First-principles data

r²SCAN+rVV10 predicts that the etch step (*Si)2(*SiI)SiI + I(g) → Si-I-Si, with the radical bridging the two atoms whose bond has parted (I• breaking the Si-Si back bond) on (2×1)-reconstructed Si(100) carrying one I on every dimer atom (1.18 nm² surface cell) (remark: not checked against measurements; includes the strain of a crowded layer; without the halogen atom's spin-orbit coupling) has an adsorption energy before reaction (negative if bound) of -0.55 eV.

HSE06-D3(BJ)//r²SCAN+rVV10 predicts that the reaction Si-H* + InMe3 → Si-InMe2* + CH4 (ligand exchange on a hydrogen-ended surface) on Si0.5Ge0.5(100)-(2×1), with one H on each dimer atom (1.22 nm² cell) (remark: not checked against measurements; one random arrangement of the alloy) has an adsorption energy before reaction (negative if bound) of -0.66 eV, a reaction energy (from the separated reactants to the separated products) of -1.43 eV, a reaction energy (from the separated reactants to the adsorbed products, before desorption) of -1.59 eV and a desorption energy of the gaseous product of 0.16 eV.

HSE06-D3(BJ)//r²SCAN+rVV10 predicts that the reaction O-InMe(dmp)* + H2O → O-In(OH)(dmp)* + CH4 (co-reactant's ligand exchange; following O-H* + InMe2(dmp) → O-InMe(dmp)* + CH4; the grafted In is bonded to two OH of the surface; dmp = 3-dimethylaminopropyl) on hydroxylated rutile SnO₂(110) at terminal and bridging OH coverages of 4.7 and 4.7 per nm² (1.29 nm² surface cell) (remark: not checked against measurements; sensitive to the slab's thickness) has an adsorption energy before reaction (negative if bound) of -0.71 eV, a reaction energy (from the separated reactants to the separated products) of -0.84 eV, a reaction energy (from the separated reactants to the adsorbed products, before desorption) of -1.07 eV and a desorption energy of the gaseous product of 0.23 eV.

r²SCAN+rVV10 gives the reaction Si(SiH3)4(g) + H* → Si(SiH3)3* + SiH4(g) (exchange with a surface group; the two bonds swap partners) at a surface Ge atom on H-passivated Ge(110) (1.36 nm² surface cell) (remark: not checked against measurements) an adsorption energy before reaction (negative if bound) of -0.34 eV and a reaction energy (from the separated reactants to the separated products) of -0.42 eV.

r²SCAN+rVV10 gives the reaction O-Mn(iPr-amd)* + H2 → O-MnH* + HiPr-amd (co-reactant's ligand exchange; following O-H* + Mn(iPr-amd)2 → O-Mn(iPr-amd)* + HiPr-amd; the grafted Mn is bonded to one O and one OH of the surface; iPr-amd = N,N'-diisopropylacetamidinato) on hydroxylated α-cristobalite SiO₂(101) with 4.9 single silanols per nm² (1.63 nm² surface cell) (remark: not checked against measurements) an adsorption energy before reaction (negative if bound) of -0.08 eV, a reaction energy (from the separated reactants to the separated products) of 1.52 eV, a reaction energy (from the separated reactants to the adsorbed products, before desorption) of 0.06 eV and a desorption energy of the gaseous product of 1.45 eV.

rev-vdW-DF2//r²SCAN+rVV10 predicts that the reaction Mg(C5H5)2(g) → MgC5H5* + C5H5* (dissociative adsorption; MgC5H5 goes to the Ga atom and C5H5 to the N atom) at two bonded surface atoms (bare Ga and bare N) on clean GaN(11-20) (1.14 nm² cell) (remark: not checked against measurements) has an adsorption energy before reaction (negative if bound) of -1.31 eV.

rev-vdW-DF2//r²SCAN+rVV10 gives the reaction B-N-H* + SiH2Cl2 → B-N-SiH2Cl* + HCl (next cycle's ligand exchange; following N-H* + BCl3 → N-BCl2* + HCl and then N-BCl2* + NH3 → N-BCl(NH2)* + HCl and then N-BCl(NH2)* + NH3 → N-B(NH2)2* + HCl; the grafted B is bonded to one NH of the surface) on NH₂/NH-terminated β-Si₃N₄(0001) (6.0 and 6.0 nm⁻², respectively) (1.50 nm² supercell) (remark: not checked against measurements) an adsorption energy before reaction (negative if bound) of -0.63 eV, a reaction energy (from the separated reactants to the separated products) of 0.27 eV, a reaction energy (from the separated reactants to the separated products, at the best site found) of 0.12 eV, a reaction energy (from the separated reactants to the adsorbed products, before desorption) of -0.86 eV and a desorption energy of the gaseous product of 1.12 eV.

HSE06-D3(BJ)//r²SCAN+rVV10 gives the reaction SiH2Cl2(g) + Cl* → H* + SiHCl3(g) (exchange with a surface group; the two bonds swap partners) at a surface Sn atom next to Ge on Ge(001)-2x1:Cl (2.56 nm² surface cell) (remark: not checked against measurements) an adsorption energy before reaction (negative if bound) of -0.34 eV, a reaction energy (from the separated reactants to the separated products) of -0.11 eV, a reaction energy (from the separated reactants to the adsorbed products, before desorption) of -0.53 eV and a desorption energy of the gaseous product of 0.42 eV.

ωB97M-V//r²SCAN+rVV10 predicts that the ligand transfer F* + AlCl(CH3)2 → Cl* + AlF(CH3)2, which hands Cl to a top In atom (originally bonded to 3 O and 3 F) on fluorinated bixbyite In2O3(111), with 3.4 F per nm² (1.78 nm² cell) (remark: not checked against measurements; the reagent may bind far more strongly at the surface's O) has an adsorption energy before reaction (negative if bound) of -2.38 eV.

RPBE//r²SCAN+rVV10 predicts that the reaction O-InMe(dmp)* + H2O → O-In(OH)(dmp)* + CH4 (co-reactant's ligand exchange; following O-H* + InMe2(dmp) → O-InMe(dmp)* + CH4; the grafted In is bonded to one O and one OH of the surface; dmp = 3-dimethylaminopropyl) on hydroxylated wurtzite ZnO(0001), with 5.6 bridging OH per nm² (1.08 nm² cell) (remark: not checked against measurements; the polar slab has an unscreened field; the reference surface relaxed to a lower form) has an adsorption energy before reaction (negative if bound) of -0.40 eV and a reaction energy (from the separated reactants to the separated products, at the best site found) of -1.47 eV.

HSE06-D3(BJ)//r²SCAN+rVV10 predicts that the ligand transfer F* + Al(CH3)3 → CH3* + AlF(CH3)2, which hands CH3 to a top Sc atom (originally bonded to 5 F) on ScF₃(100) (5-fold-coordinated site) (1.62 nm² surface cell) (remark: not checked against measurements) has an adsorption energy before reaction (negative if bound) of -1.80 eV and a reaction energy (from the separated reactants to the separated products) of 0.79 eV.

HSE06-D3(BJ)//r²SCAN+rVV10 gives the reaction O-Ti(NMe2)3* + H2O → O-Ti(NMe2)2(OH)* + HNMe2 (co-reactant's ligand exchange; following O-H* + Ti(NMe2)4 → O-Ti(NMe2)3* + HNMe2; the grafted Ti is bonded to two O of the surface) on (1̄11) surface of monoclinic ZrO₂, hydroxylated with 4.5 bridging OH per nm² (1.33 nm² supercell) (remark: not checked against measurements) an adsorption energy before reaction (negative if bound) of -1.12 eV, a reaction energy (from the separated reactants to the separated products) of -0.53 eV, a reaction energy (from the separated reactants to the separated products, at the best site found) of -0.79 eV and a reaction energy (from the separated reactants to the adsorbed products, before desorption) of -0.30 eV.